[CCSD(T)//ωB97X-D3(BJ)] the gas-phase dissociation BMe2(OSiH3) → BMe2 + SiH3O (remark: not checked against measurements): bond strength (BDE, 0 K) = 6.49 eV
[PBEsol on r2SCAN+rVV10 geometries] Sc in place of Hf paired with a vacancy of O at the 180° domain wall on (010) in polar orthorhombic (Pca21) Hf0.5Zr0.5O2, with the tetragonal pattern reversed and the polar layers in register, which is locally Pbca, cations ordered in planes that alternate along c, charge +1, defect at (0, 0, 0) and (0.25, -0.25, 0.25) of the non-polar parent's cell, 3-fold O site, one defect per 53 Å² of wall, wall moving with oxygen crossing the cation plane (remark: not checked against measurements; uncorrected for its images' field, which can attract the wall): energy barrier for the DW to step through the point defect, easy direction of motion = 0.871 eV, energy barrier for the domain wall to step through the defect in the harder direction = 0.947 eV, E_a for domain-wall motion past the defect (overall, easy direction) = 0.941 eV, overall energy barrier for the domain wall to pass the defect, harder direction = 0.947 eV